Computed values

Within MACE-MPA-0 (machine-learned potential), antiperovskite La$_3$InO (Pm-3m, no. 221) is found to have a lowest Γ-point phonon frequency excluding acoustic modes (imaginary reported as negative) of 64.56 1/cm.
Fe2OF3 (Cmcm) (+1% biaxial strain in the (001) plane) was studied in PBE (remark: not the ground state), where its cell parameter a equals 7.145 Å, its b equals 6.705 Å, its c lattice constant equals 6.118 Å, its theoretical density equals 4.185 g/cm^3, its mean nearest-neighbour distance equals 2.009 Å and its minimum first-shell coordination distance d$_{min}$ of Fe equals 1.906 Å.
Ba$_4$PbTi$_5$O$_{15}$ (barium lead titanium oxide) (P4/mmm, no. 123) was studied in PET-MAD-S 1.6 (machine-learned potential), where its volume equals 12.6 A^3/atom.
Within PBE, cubic double perovskite barium iron molybdenum oxide is found to have a theoretical density of 6.457 g/cm^3, a mean nearest-neighbour distance of 2.158 Å, a cell parameter a of 8.130 Å and an average nearest-neighbor distance at the 6-coordinate Fe site of 2.105 Å. Experimentally, it has a = 8.06 Å (double perovskite).
fcc elemental tantalum was studied in PBE, where its theoretical density equals 15.93 g/cm^3, its mean nearest-neighbour distance equals 2.988 Å, its cell parameter a equals 4.225 Å and its average nearest-neighbor distance at the 12-coordinate Ta site equals 2.988 Å. Measurements on Ta (cubic, Im-3m) find a density of 16.6 g/cm³.
monoclinic gallium sesquioxide (under uniaxial strain of +3% in the [010] direction, other dimensions fixed) was studied in PBEsol, where its calculated band-gap energy equals 1.95 eV. In experiments on unstrained Ga2O3 (β, C2/m), the band gap is 4.6 eV.
Within PBE, a sheet of HfTiSe2Te2 is found to have a cell parameter a of 3.762 Å, a b of 6.536 Å, a mean nearest-neighbour distance of 2.670 Å, a vertical height h between the lowest and highest atoms of 3.355 Å, a minimum first-shell coordination distance d$_{min}$ of Se of 2.575 Å and a longest center-to-vertex distance in the Se coordination polyhedron of 2.645 Å.
Fe$_2$CoPtB$_4$ (iron cobalt platinum boride) (Pm, no. 6) was studied in PBEsol, where its volume equals 8.4 A^3/atom.